According to DFT-r2SCAN, Sr2HfO4 (P42/ncm) has a volume per atom of 15.2 Å^3/atom. At the r2SCAN+rVV10 level, a (11-20)-oriented surface of Rb4CdP2 (R-3m) (atoms: as cut) shows an E_vac − E_VBM (semilocal DFT) of 3.28 eV and an electron affinity at the semilocal level of 2.35 eV. According to r2SCAN+rVV10, the (012) surface of CdSiAsP (I212121) has a surface formation energy of 0.87 J/m2. According to r2SCAN+U+rVV10, without spin-orbit coupling, averaged at 300 K, over all directions, BaY2NiO5 (Immm) has a direction-averaged hole mass of 1.59 mₑ. At the r2SCAN+D4 level, HSiAsO3 (Pnma) shows a bulk modulus of 22 GPa. According to r2SCAN+rVV10, ordered Y2Se2.5S0.5 (C2/m) has a volume per atom of 27.8 Å^3/atom. At the DFT-r2SCAN level, the (111) surface of La8NbV7O32 (P1) shows a surface formation energy of 0.55 J/m2. According to a hydrogen-like model (on r2SCAN+rVV10's band mass), F_{i} in CdIn4As4S (R3m) (remark: a hydrogen-like estimate) has an acceptor transition level relative to the valence band maximum of 0.04 eV and a distance of the deepest charge transition level from the closer band edge of 0.04 eV.